Calculated properties

Q: What does PW6B95-D3(BJ)//ωB97X-D3(BJ) give for the gas-phase oxidative addition of NH3 to Ir(CH2CHCH2)(CO)3 to form IrH(CH2CHCH2)(NH2)(CO)3 (remark: the same calculation in ωB97M-V missed its lab check on transition metals' reaction enthalpies)?
A: The ΔH_rxn at 298 K is 92.2 kJ/mol.

Task: estimate the PW6B95-D3(BJ)//ωB97X-D3(BJ) result for the gas-phase silylation Cu(hfac)(cod) + SiH4 → Cu(SiH3)(cod) + Hhfac (Hhfac: hexafluoroacetylacetone (enol), cod: 1,5-cyclooctadiene, hfac: hexafluoroacetylacetonate) (remark: not checked against measurements).
Answer: ΔH_rxn at 298 K 141.6 kJ/mol